Simulation summary

Within PBE0-D3(BJ)/SMD//B3LYP-D4, the aqueous oxidation of the Si-H bond of Si(CH3)3-H (a cluster model of hydrogen-rich SiC or SiCO) by H2O2 (oxidation in a single elementary step, 1 molar etchant, 3 more waters included explicitly) (remark: this method missed its lab check; B3LYP-D4 and ωB97M-V disagree, so the saddle may be misplaced) is found to have a Gibbs free energy barrier at 25 °C (largest rise from the reactants or any preceding minimum) of 130.1 kJ/mol and a per-bond log10 TST rate (rate in s⁻¹) for 1 M etchant at T = 25 °C of -10.0. Within ωB97M-V/C-PCM//B3LYP-D4, the aqueous cleavage of the Si-O bond of Si(CH=CH2)(CH3)2-OSiH3 (a cluster model of a silylated oxide or low-k film) by H3PO4 (extra explicit H2O: 3, etchant: 1 mol/L, pathway: direct, no adduct) (remark: this method missed its lab check) is found to have a Gibbs free energy barrier at 25 °C (largest rise from the reactants or any preceding minimum) of 105.6 kJ/mol and a per-bond log10 TST rate (rate in s⁻¹) for 1 M etchant at T = 25 °C of -5.7. Within r²SCAN-D4/SMD//B3LYP-D4, the aqueous cleavage of the Si-O bond of SiF2-O in the ring SiF2O(SiH2O) (a cluster model of strained SiO2) by HF with H3O⁺ (3 further explicit waters, etchant at 1 mol/L, its parts already together, associative path) (remark: this method missed its lab check; rough, as its top isn't a saddle) is found to have a Gibbs free energy barrier at 25 °C (largest rise from the reactants or any preceding minimum) of 32.2 kJ/mol and a log10 of the Eyring rate constant per bond (s⁻¹) at 25 °C and 1 M preassociated etchant of 7.1. Within r²SCAN-D4/SMD//B3LYP-D4, the aqueous cleavage of the Si-O bond of Si(OH)-O at a bridgehead of the cage Si(OSiH2O)3SiH (a cluster model of SiO2) by water (3 further explicit waters, in pure water, an alternative to the lowest path found, associative path) (remark: this method missed its lab check; rough, as a constrained structure stands in for a saddle) is found to have a Gibbs free energy barrier at 25 °C (largest rise from the reactants or any preceding minimum) of 81.3 kJ/mol. the aqueous cleavage of the B-O bond of B(OH)2-OSi(OH)3 (a cluster model of borosilicate glass) by OH⁻ (4 further explicit waters, etchant at 1 mol/L, associative path) was studied in LC-ωPBE-D3(BJ)/SMD//B3LYP-D4 (remark: this method missed its lab check), where its Gibbs free energy barrier at 25 °C (largest rise from the reactants or any preceding minimum) equals 44.2 kJ/mol and its per-bond log10 TST rate (rate in s⁻¹) for 1 M etchant at T = 25 °C equals 5.1. the breaking of the Si-O bond in a cluster model of SiO₂, SiF₃-OSi(OH)₃, on reaction with HF in the aqueous phase (microsolvated by 2 extra waters, 1 mol/L etchant, associative route, not the most favorable path found) was studied in PBE0-D3(BJ)/SMD//B3LYP-D4 (remark: this method missed its lab check), where its Gibbs free energy barrier at 25 °C (largest rise from the reactants or any preceding minimum) equals 50.4 kJ/mol. Within ωB97M-V/C-PCM//B3LYP-D4, the breaking of the Sc-N bond in a cluster model of ScN, Sc(OH)F(H₂O)-NHSc(OH)₂(H₂O), on reaction with OH⁻ in the aqueous phase (1 M etchant, +3 explicit H2O, hydrolytic cleavage) (remark: this method missed its lab check; the metal has fewer neighbors than in many solids, so may react far more easily than its film; the metal may hold too few waters; ωB97M-V's barriers on metals are below measured ones; forms with a further bridge, which can be much lower, were left out) is found to have a Gibbs free energy barrier at 25 °C (largest rise from the reactants or any preceding minimum) of 45.5 kJ/mol and a per-bond log10 TST rate (rate in s⁻¹) for 1 M etchant at T = 25 °C of 4.8. Within PBE0-D3(BJ)/SMD//B3LYP-D4, the aqueous cleavage of the Si-Ge bond of Si(OH)-Ge at a corner of a ten-atom cage cut from silicon and capped with H, as on a (111) face, with Si elsewhere (a cluster model of SiGe) by HF (3 additional explicit H₂O, etchant at 1 mol L⁻¹, associative reaction path) (remark: this method missed its lab check; rough, as its top isn't a saddle; ωB97M-V's barriers for Ge and SiGe are far above those from measured etch rates) is found to have a Gibbs free energy barrier at 25 °C (largest rise from the reactants or any preceding minimum) of 70.4 kJ/mol and a per-bond log10 TST rate (rate in s⁻¹) for 1 M etchant at T = 25 °C of 0.5. Within r²SCAN-D4/SMD//B3LYP-D4, the aqueous etch step in which water breaks the Ge-O bond of Ge(OH)₃-OSiH₃ (cluster model for SiGe oxide) (model with 4 extra explicit waters, reacting associatively in pure water) (remark: this method missed its lab check) is found to have a Gibbs free energy barrier at 25 °C (largest rise from the reactants or any preceding minimum) of 35.7 kJ/mol and a log10 of the Eyring rate constant per bond (s⁻¹) in pure water at 25 °C of 6.5. Si(SiH₃)F₂-H + F⁻ + NH₄⁺ (aq), Si-H bond cleavage (Si cluster) (1 M pre-complexed etchant, +3 explicit H2O, associative route) was studied in r²SCAN-D4/SMD//B3LYP-D4 (remark: this method missed its lab check), where its Gibbs free energy barrier at 25 °C (largest rise from the reactants or any preceding minimum, including off-path minima) equals 70.7 kJ/mol and its log10 of the Eyring rate constant per bond (s⁻¹) at 25 °C and 1 M preassociated etchant equals 0.4. Within ωB97M-V/SMD//B3LYP-D4, the aqueous reaction in which H₂O₂ combined with NH₃ oxidizes the silicon–silicon bond of SiH(SiH₃)(OH)-SiH₃ (a molecular model of silicon) (3 extra waters included explicitly, relative to the preassociated etchant at 1 M, multistep oxidation path) (remark: this method missed its lab check) is found to have a Gibbs free energy barrier at 25 °C (largest rise from the reactants or any preceding minimum) of 48.5 kJ/mol and a log10 of the Eyring rate constant per bond (s⁻¹) at 25 °C and 1 M preassociated etchant of 4.3. the aqueous SiHF₂-SiH₃ + H2O reaction assisted by H₃PO₄ (Si–Si cleavage in a cluster model of silicon) (microsolvated by 3 extra waters, 1 mol/L etchant, associative route, not the most favorable path found) was studied in PBE0-D3(BJ)/SMD//B3LYP-D4 (remark: this method missed its lab check), where its Gibbs free energy barrier at 25 °C (largest rise from the reactants or any preceding minimum) equals 101.4 kJ/mol. H₃O⁺-assisted hydrolytic cleavage of the Ge–O linkage of Ge(OH)₃-OSiH₃ (a molecular model of SiGe oxide) in water (no additional explicit waters, 1 M etchant, associative pathway) was studied in PBE0-D3(BJ)/SMD//B3LYP-D4 (remark: this method missed its lab check; with so few waters the barrier may be far off), where its Gibbs free energy barrier at 25 °C (largest rise from the reactants or any preceding minimum) equals 62.7 kJ/mol and its per-bond log10 TST rate (rate in s⁻¹) for 1 M etchant at T = 25 °C equals 1.8. Within ωB97M-V/C-PCM//B3LYP-D4, the aqueous-phase reaction in which the HO₂⁻ anion oxidizes the Si-H bond of a SiH(SiH₃)₂-H cluster used to model silicon (stepwise oxidative pathway, 1 M etchant, 6 added explicit waters) (remark: this method missed its lab check) is found to have a Gibbs free energy barrier at 25 °C (largest rise from the reactants or any preceding minimum) of 84.3 kJ/mol and a per-bond log10 TST rate (rate in s⁻¹) for 1 M etchant at T = 25 °C of -2.0. Within r²SCAN-D4/SMD//B3LYP-D4, the aqueous cleavage of the Si-N bond of Si(NHSiH3)2(NH2)-NH2 (a cluster model of silicon nitride) by H2F3⁻ (3 further explicit waters, etchant at 1 mol/L, a second alternative to the lowest path found, associative path) (remark: this method missed its lab check; ωB97M-V's Si-N barriers are far below those from measured etch rates) is found to have a Gibbs free energy barrier at 25 °C (largest rise from the reactants or any preceding minimum) of 36.6 kJ/mol. Within ωB97M-V/C-PCM//B3LYP-D4, the aqueous cleavage of the B-O bond of [BF3-OSiH3]⁻ (a cluster model of borosilicate glass) by acid hydrolysis with H3O⁺ (3 further explicit waters, etchant at 1 mol/L, direct path with no adduct) (remark: this method missed its lab check) is found to have a Gibbs free energy barrier at 25 °C (largest rise from the reactants or any preceding minimum) of 86.1 kJ/mol and a per-bond log10 TST rate (rate in s⁻¹) for 1 M etchant at T = 25 °C of -2.3. Within PBE0-D3(BJ)/SMD//B3LYP-D4, the scission of the silicon–oxygen bond in SiF₃-OGe(OH)₃ (a molecular model for the oxide of SiGe) by H₃PO₄ in water (3 additional explicit H₂O, etchant at 1 mol L⁻¹, associative reaction path) (remark: this method missed its lab check) is found to have a Gibbs free energy barrier at 25 °C (largest rise from the reactants or any preceding minimum) of 41.0 kJ/mol and a per-bond log10 TST rate (rate in s⁻¹) for 1 M etchant at T = 25 °C of 5.6. the aqueous cleavage of the Si-H bond of Si-H on the dimer of a nine-atom cage cut from Si(100) and capped with H (a cluster model of silicon) by HF with H3O⁺ (direct mechanism with no adduct intermediate, 3 additional explicit waters, preformed etchant complex at 1 mol/L) was studied in PBE0-D3(BJ)/SMD//B3LYP-D4 (remark: this method missed its lab check), where its Gibbs free energy barrier at 25 °C (largest rise from the reactants or any preceding minimum) equals 130.3 kJ/mol and its log10 of the Eyring rate constant per bond (s⁻¹) at 25 °C and 1 M preassociated etchant equals -10.0. the breaking of the Ge-Si bond in a cluster model of SiGe, GeH₂(SiH₃)-SiH₃, on reaction with OH⁻ in the aqueous phase (extra explicit H2O: 6, etchant: 1 mol/L, pathway: direct, no adduct) was studied in LC-ωPBE-D3(BJ)/SMD//B3LYP-D4 (remark: this method missed its lab check; ωB97M-V's barriers for Ge and SiGe are far above those from measured etch rates), where its Gibbs free energy barrier at 25 °C (largest rise from the reactants or any preceding minimum) equals 130.5 kJ/mol and its per-bond log10 TST rate (rate in s⁻¹) for 1 M etchant at T = 25 °C equals -10.1. the aqueous cleavage of the In-O bond of In(OH)2(H2O)-OZn(OH)(H2O)2 (a cluster model of an oxide of In, Ga, Zn or Sn, such as IGZO or ITO) by oxalic acid (microsolvated by 3 extra waters, 1 mol/L etchant, metal binds the entering ligand first) was studied in LC-ωPBE-D3(BJ)/SMD//B3LYP-D4 (remark: this method missed its lab check; the metal has fewer neighbors than in many solids, so may react far more easily than its film; the metal may hold too few waters; ωB97M-V's barriers on metals are below measured ones; forms with a further bridge, which can be much lower, were left out), where its Gibbs free energy barrier at 25 °C (largest rise from the reactants or any preceding minimum) equals 47.0 kJ/mol and its per-bond log10 TST rate (rate in s⁻¹) for 1 M etchant at T = 25 °C equals 4.6. the aqueous cleavage of the Si-N bond of SiF3-NHCH3 (a cluster model of SiCN) by water (3 further explicit waters, in pure water, associative path) was studied in r²SCAN-D4/SMD//B3LYP-D4 (remark: this method missed its lab check; ωB97M-V's Si-N barriers are far below those from measured etch rates), where its Gibbs free energy barrier at 25 °C (largest rise from the reactants or any preceding minimum) equals 45.8 kJ/mol and its log10 of the Eyring rate constant per bond (s⁻¹) in pure water at 25 °C equals 4.8. the GeF₃-NH₂ + HCl reaction in water (Ge–N cleavage, cluster model of an oxidized Ge nitride surface) (1 M pre-complexed etchant, +3 explicit H2O, associative route) was studied in r²SCAN-D4/SMD//B3LYP-D4 (remark: this method missed its lab check), where its Gibbs free energy barrier at 25 °C (largest rise from the reactants or any preceding minimum) equals 81.6 kJ/mol and its log10 of the Eyring rate constant per bond (s⁻¹) at 25 °C and 1 M preassociated etchant equals -1.5. Within LC-ωPBE-D3(BJ)/SMD//B3LYP-D4, the aqueous cleavage of the Ge-Ge bond of Ge(OH)2-Ge on an edge of a ten-atom cage cut from germanium and capped with H, as on a (100) face (a cluster model of germanium) by water (+3 explicit H2O, pure H2O, direct, no adduct) (remark: this method missed its lab check; rough, as its top isn't a saddle; ωB97M-V's barriers for Ge and SiGe are far above those from measured etch rates) is found to have a Gibbs free energy barrier at 25 °C (largest rise from the reactants or any preceding minimum) of 153.7 kJ/mol and a log10 of the Eyring rate constant per bond (s⁻¹) in pure water at 25 °C of -14.1. Si–H bond breaking in the silicon cluster model Si(SiH₃)F₂–H by the OH⁻ anion and N(CH₃)₄⁺ cation in aqueous solution (1 M pre-complexed etchant, +3 explicit H2O, associative route) was studied in LC-ωPBE-D3(BJ)/SMD//B3LYP-D4 (remark: this method missed its lab check; another path, with a much lower barrier, may be taken instead), where its Gibbs free energy barrier at 25 °C (largest rise from the reactants or any preceding minimum) equals 68.7 kJ/mol and its log10 of the Eyring rate constant per bond (s⁻¹) at 25 °C and 1 M preassociated etchant equals 0.8.